Simulation summary

GGA-PBEsol gives Nb3RuN4 (space group P3m1) (under -0.75% of biaxial strain in the (0001) plane) a lattice parameter a of 3.082 Å and a cell parameter along the c axis of 10.13 Å. r2SCAN+D3(BJ) gives a sheet of ordered GaTe0.5Se0.5 (space group P-3m1) (4 layers thick) an electron affinity χ of 3.9 eV.